rev-vdW-DF2 predicts that Ca incorporated on the Mg sublattice (CaMg) in La4 Mg1 Zn1 (No. 123) (site fraction 1/4) (remark: doubtful: it relaxed to a cell whose proportions differ from the given one's by over 8%) has a DOS within ~0.4 eV of EF of 1.229 states/eV per atom.
DFT (r2SCAN) predicts that the Nb6 Pd1 W1 (100) surface (No. 139) (11.4 Å thick) has a surface energy per unit area of 2.40 J m-2.
hybrid DFT (HSE06) predicts that a film with its surfaces parallel to the (001) planes of Bi2 Pd5 Sr1 (approximately 12 Å thick, indexed in the ordered unit cell, with As on the outermost Bi sites) has a DOS within ~0.2 eV of EF of 0.498 states/eV per atom.
SevenNet-l3i5 (machine-learned potential) gives the (001) surface of PtBi2 (Pnnm) (10.4 Å film) a surface energy per unit area of 0.66 J m-2.
vdW-DF-C09 predicts that the (110) surface of Rh2NiGe (Fm-3m) (8.3 Å film) (remark: doubtful: it includes the strain energy of another functional's geometry) has a surface energy per unit area of 2.09 J m-2.
r2SCAN+SOC gives a neutral Y vacancy defect (VY) in Ag6 Mg1 Y1 (No. 12) (cell size N_atoms = 32) a DOS within ~0.4 eV of EF of 0.374 states/eV per atom.
r2SCAN+rVV10 predicts that the C1 Ga2 Mn2 Sc2 (100) surface (No. 12) (4.3 Å thick) (remark: doubtful: it includes the strain energy of another functional's geometry) has a surface energy per unit area of 1.67 J m-2.
r2SCAN+D3(BJ)-ATM predicts that Bi incorporated on the Si sublattice (BiSi) in Ag2 Cd1 S4 Si1 (No. 31) (site fraction 1/4) has a ΔE_sub of 2.77 eV.
DFT (LDA) gives the (10-10) surface of Ti2CoGa3 (P63/mmc) (4.3 Å film) a magnetic moment of 0.31 Bohr magnetons per atom.
optB88-vdW predicts that Hf2 Ir1 Pd1 (No. 63) (remark: doubtful: it includes the strain energy of another functional's geometry) has a formation energy from the elements of -0.93 eV per atom.
OFR2 predicts that Cr3 Ge2 Mo3 (No. 155) has a DOS within ~0.4 eV of EF of 0.691 states/eV per atom.
DFT-PBEsol gives the (100) surface of MoRu2Ni (Imm2) (4.1 Å film) a vacuum work function of 4.43 eV.
CAM-B3LYP gives As incorporated on the S sublattice (AsS) (next to 2 Ac, 1 La and 3 Rb) in Ac1 La1 Rb2 S4 (No. 10) (site fraction 1/16) (remark: doubtful) a calculated widest gap in the density of states around EF of 4.043 eV.
SevenNet-l3i5 (machine-learned potential) predicts that the Ba4 Ge1 Si1 (11-20) surface (No. 166) (5.5 Å thick) has a surface energy per unit area of 0.15 J m-2.
DFT (r2SCAN) predicts that the Fe4 Ni1 Pd2 Pt2 (100) surface (No. 12) (10.7 Å thick) has a surface energy per unit area of 2.03 J m-2.
PET-OMat-S (machine-learned potential) gives Ga4BiSb3S8 (R-3m) a Debye temperature ΘD from the average sound velocity of 239.0 K.
r2SCAN+rVV10 gives Na incorporated on the Ge sublattice (NaGe) in Ge1 Sb2 Te4 (No. 160) (site fraction 1/7) a calculated widest gap in the density of states around EF of 0.210 eV and a calculated E_LUMO − E_HOMO of 0.000 eV.
DFT (r2SCAN) predicts that a neutral Cr vacancy defect (VCr) in Au3 Cr1 (No. 139) (cell size N_atoms = 32) has a DOS within ~0.4 eV of EF of 0.290 states/eV per atom, a spin polarisation of the electronic states near the Fermi level of -3.60 %, a net magnetic moment of the simulation cell (spin only) of 4.462 μ_B and a largest on-site spin moment of 3.952 μ_B.
MN15 predicts that K1 O3 Ta1 (No. 99) has a calculated band gap of 5.25 eV. Experiment gives K1 O3 Ta1 (Pm-3m) a band gap of 3.6 eV (n-type).
HSE12s predicts that the Ge7 Nb10 (11-20) surface (No. 162) (7.8 Å thick) has a DOS within ~0.2 eV of EF of 0.447 states/eV per atom.
HISS gives a film with its surfaces parallel to the (100) planes of Au1 Ta1 W1 (~8 Å thick, outermost Au replaced by Pt) a calculated band gap of 0.00 eV.
MACE-MPA-0 (machine-learned potential) predicts that Be3 Hg1 S3 Te1 (No. 160) has a volume of 19.3 Å3/atom.
DFT-PBEsol predicts that a neutral Ag-on-Pt antisite (next to 3 Ag and 9 Pt) in Pt3Ag (C2/m) (36-atom cell) (remark: doubtful: it relaxed to a cell whose proportions differ from the given one's by over 8%) has a DOS within ~0.4 eV of EF of 1.056 states/eV per atom.
r2SCAN+SOC gives the As1 Ir1 Te1 (110) surface (No. 14) (13.1 Å thick) (remark: doubtful: it includes the strain energy of another functional's geometry) a surface energy per unit area of 1.48 J m-2.
DFT-PBEsol gives the Cl6 K2 Pu1 (110) surface (No. 12) (11.7 Å thick) a mean nearest-neighbor separation of 2.692 Å, a geometric slab thickness excluding atomic radii of 8.537 Å and a shortest interatomic distance of 2.560 Å.
DFT (LDA) gives a film with its surfaces parallel to the (101) planes of As2 Ta1 (~10 Å thick, outermost As replaced by Ge) a vacuum work function of 4.84 eV.
WC predicts that the Bi2 C1 Ti6 (101) surface (No. 139) (4.8 Å thick) has a vacuum work function of 3.66 eV.
GW (G0W0@r2SCAN) predicts that a sheet of PbFI (P4/nmm) (1 layer) has a calculated min. direct gap of 4.460 eV.
DFT (r2SCAN) predicts that ZrRhAu (I4mm) has a lattice parameter a of 3.444 Å and a lattice parameter c of 8.898 Å.
hybrid DFT (HSE06) predicts that the As1 La2 P1 (11-20) surface (No. 166) (8.5 Å thick) (remark: doubtful: this k-mesh is coarse for a metal) has an E_vac − E_CBM of 3.05 eV.
SOGGA gives Nb2 Ni1 Pt1 Si4 (No. 115) a DOS within ~0.4 eV of EF of 0.521 states/eV per atom and an E_mix (ref. NbNiSi2 and NbPtSi2, both P4/nmm) of -22.47 meV per atom.
DFT (r2SCAN) predicts that the Co1 La1 Pd1 Sb2 (110) surface (No. 129) (9.0 Å thick) has a surface energy per unit area of 0.98 J m-2.